DFT results

crystal	space group	case	functional	electronic density of states near the Fermi level (within about 0.4 eV) [states/eV per atom]
orthorhombic Al1 Ga1 Ge2 Mn2	Imma	spin polarization neglected	MVS	0.958
orthorhombic C1 W2	Pnma	-	AM05	0.458